{"formula": "Al4GaNP4", "sg": "Imm2", "xc": "PET-MAD-S 1.6 (machine-learned potential)", "longitudinal sound velocity vl (polycrystalline) [km/s]": 7.595, "aggregate shear-wave velocity VS [km/s]": 4.428, "Debye temperature from elastic constants [K]": 555.5}
{"formula": "InGa3Al2N4P2", "sg": "C2", "xc": "SevenNet-l3i5 (machine-learned potential)", "longitudinal sound velocity vl (polycrystalline) [km/s]": 5.992, "aggregate shear-wave velocity VS [km/s]": 3.067, "Debye temperature from elastic constants [K]": 417.1}
{"formula": "orthorhombic InAl2Ga2Sb5", "sg": "Imm2", "xc": "MACE-MPA-0+D3(BJ) (machine-learned potential)", "longitudinal sound velocity vl (polycrystalline) [km/s]": 4.106, "aggregate shear-wave velocity VS [km/s]": 2.160, "Debye temperature from elastic constants [K]": 231.8}
{"formula": "cubic antiperovskite Ba3SnO", "xc": "r2SCAN", "longitudinal sound velocity vl (polycrystalline) [km/s]": 3.744, "aggregate shear-wave velocity VS [km/s]": 2.242, "Debye temperature from elastic constants [K]": 230.9}